First-principles data

[r2SCAN] CsBr3(11-20) surface [R-3m, no. 166], film 9.6 angstroms in thickness: specific surface energy = 0.10 J m⁻²
[r2SCAN] CaScTaIr2(100) surface [I-4m2, no. 119], film 8.7 angstroms in thickness: specific surface energy = 1.60 J m⁻²